| Formula | Case | Method | Remark | ΔE(free molecule + empty glass → pre-reaction complex) [eV] |
|---|---|---|---|---|
| H-free a-SiO_xC_y with 9 at.% C (cell composition Si42C10O64) | reaction Si-O + H2 → Si-H + H-O of one molecule with one Si-O bond, representative scissile bond of 1.63 Å, attacked Si center 4-fold coordinated by O, departing O 2-fold by Si with a bond angle of 134° | rev-vdW-DF2 on r2SCAN+rVV10 geometries | not checked against measurements; the glass is a bond-switching model | 0.12 |
| TiO2 in non-crystalline form | reaction Ti-O + H2 → Ti-H + H-O of one molecule with one Ti-O bond, scission of a representative 1.92 Å bond, with 6 O around the attacked titanium and 3 Ti around the leaving oxygen, whose other bonds lie 97° and 155° from it | r2SCAN+rVV10 | not checked against measurements; a learned potential made the glass; other bonds change too; the search is unsure in glasses with a metal | 0.68 |